crystal, system, functional, remark, Em(Mn_Cu–V_Cu) along [-101] [eV], Em(Mn_Cu–V_Cu) along [1-21] [eV]
Mn diffusion along the coincidence interface of Cu(111) with Mo(110), "matched at 10:8 surface cells, rotated by 5.3°, Mo strained by 0.3% and -1.7%", PBEsol, the same calculation in r2SCAN missed its lab check; an idealized interface, 0.83, 0.83
Mn diffusion along the coincidence interface of Cu(111) with Ti(0001), "matched at 4:3 surface cells, rotated by 30°, Ti strained by -0.6% and -0.6%", r2SCAN, this method missed its lab check; an idealized interface, 0.94, 0.94